DFT results

formula	symmetry	system	functional	remark	substitutional energy [eV]
Nb5Te	C2/m	iodine replacing tellurium (ITe), on 1 of 4 sublattice sites	DFT-PBEsol	-	1.4
beta-MoSi2	P6222	Te substituting for Si, 1 in 18	DFT-HSE06	doubtful: it includes the strain energy of another functional's geometry	4.9
ReZnF6	R-3	aluminum replacing zinc (AlZn), on 1 of 4 sublattice sites	DFT-PBEsol	-	-2.3
KTaO3	Pm-3m	Zr substituting for Ta, 1 in 8	DFT-r2SCAN	-	1.3
TiZr2Si2	P4/mbm	vanadium replacing titanium, on 1 of 6 sublattice sites	DFT (LDA)	doubtful: it includes the strain energy of another functional's geometry	0.6
Ba2CdPoO6	Fm-3m	I substituting for Po, 1 in 4	DFT-r2SCAN	doubtful	0.5
MoSi2-type AlAu2	-	nickel replacing aluminum (NiAl), on 1 of 9 sublattice sites	DFT-r2SCAN	-	1.1
AlGaNiRu	Pmmm	tin replacing aluminum (SnAl), on 1 of 8 sublattice sites	optB88-vdW	doubtful: it includes the strain energy of another functional's geometry	2.7